cubic Si (Fd-3m), 30° partial dislocation of Shockley type, Burgers vector 1/6⟨112⟩, line along ⟨110⟩, glide plane (111), core structure: glide set, with its core atoms paired along the line, dipole array with cores 18 Å apart by dielectric-dependent r²SCAN hybrid on r²SCAN geometries (remark: not checked against measurements) → E_core + Eel + ESF per unit length of dislocation 0.435 eV/Å
cubic InAs (F-43m), full screw dislocation, Burgers vector 1/2⟨110⟩, line along ⟨110⟩, core structure: shuffle set, in the middle of a six-membered ring, dipole array with cores 21 Å apart by HSE06 on r²SCAN geometries (remark: not checked against measurements; the cell has little or no gap, so it may not be converged) → line energy of the dislocation, sum of core energy and elastic strain energy 0.626 eV/Å